DFT results

At the r²SCAN level, tetragonal Co8 Zn1 (I4/mmm) shows a shear modulus of 89.8 GPa, a tensile modulus of 234 GPa, a Poisson's ratio of 0.30, a calculated density of 8.96 g/cm³, a bulk modulus of 197 GPa and a universal anisotropy of 1.9.